Task: estimate the ωB97M(2) with measured sublimation enthalpies result for the reaction Rh(CH2CHCHCH2)Cp(g) + 18 HCOOH(g) → Rh(s) + 27 CO(g) + 29/2 H2(g) + 9 H2O(g) (remark: the same calculation in ωB97M-V missed its lab check).
Answer: reaction enthalpy at 298 K 15.25 eV

Task: estimate the ωB97M-V with measured sublimation enthalpies result for the reaction Ru(cymene)(chd)(g) + 16 O2(g) → Ru(s) + 16 CO2(g) + 11 H2(g) (chd: 1,3-cyclohexadiene, cymene: p-cymene) (remark: this method missed its lab check).
Answer: reaction enthalpy at 298 K -65.15 eV

Task: estimate the ωB97M-V with measured sublimation enthalpies and rev-vdW-DF2's formation energy of the solid result for the reaction Ni(tmeda)Cl2(g) + 3 SiH3N(CH3)2(g) → NiSi2(s) + tmeda(g) + 3 HN(CH3)2(g) + SiCl2(g) + 3 H2(g) (tmeda: tetramethylethylenediamine) (remark: this method missed its lab check).
Answer: reaction enthalpy at 298 K 0.69 eV

Task: estimate the CCSD(T) with measured sublimation enthalpies result for the reaction 3 MoO2F2(g) + 4 CO(g) → Mo(s) + 2 MoOF3(g) + 4 CO2(g).
Answer: reaction enthalpy at 298 K -1.51 eV

Q: What does ωB97M(2) with measured sublimation enthalpies and rev-vdW-DF2's formation energy of the solid give for the reaction TiBr4(g) + 4 SiH2Cl2(g) → TiSi2(s) + 2 SiBr2(g) + 8 HCl(g) (remark: the same calculation in ωB97M-V missed its lab check)?
A: The reaction enthalpy at 298 K is 8.49 eV.

Q: What does ωB97M(2) with measured sublimation enthalpies give for the reaction Ir(acac)3(g) + 9 NH3(g) → Ir(s) + 9 HCN(g) + 6 CO(g) + 39/2 H2(g) (acac: acetylacetonate) (remark: the same calculation in ωB97M-V missed its lab check)?
A: The reaction enthalpy at 298 K is 21.92 eV.

Q: What does CCSD(T) with measured sublimation enthalpies give for the reaction PtCl2(CO)2(g) + H2(g) → Pt(s) + 2 CO(g) + 2 HCl(g)?
A: The reaction enthalpy at 298 K is 0.20 eV.

Q: What does ωB97M(2) with measured sublimation enthalpies and rev-vdW-DF2's formation energy of the solid give for the reaction WCl$_{6}$(gas) + 10 SiH$_{3}$Cl(gas) ⟶ WSi$_{2}$(solid) + 8 SiCl$_{2}$(gas) + 15 H$_{2}$(gas) (remark: the same calculation in ωB97M-V missed its lab check)?
A: The reaction enthalpy at 298 K is 6.10 eV.

Q: What does ωB97M(2) with measured sublimation enthalpies and rev-vdW-DF2's formation energy of the solid give for the reaction 3 RhF6(g) + 17/6 Si3H8(g) → Rh3Si4(s) + 9/2 SiF4(g) + 34/3 H2(g) (remark: the same calculation in ωB97M-V missed its lab check)?
A: The reaction enthalpy at 298 K is -59.81 eV.

Q: What does ωB97M(2) with measured sublimation enthalpies and rev-vdW-DF2's formation energy of the solid give for the reaction 7 Al(C2H5)3(g) + TiF4(g) → Al3Ti(s) + 4 Al(C2H5)2F(g) + 13 C2H4(g) + 13/2 H2(g) (remark: the same calculation in ωB97M-V missed its lab check)?
A: The reaction enthalpy at 298 K is 8.63 eV.

Task: estimate the ωB97M-V with measured sublimation enthalpies and rev-vdW-DF2's formation energy of the solid result for the reaction 2 RuH2(PF3)4(g) + 6 SiH2I2(g) → Ru2Si3(s) + 3 SiI4(g) + 8 PF3(g) + 8 H2(g) (remark: this method missed its lab check).
Answer: reaction enthalpy at 298 K 0.53 eV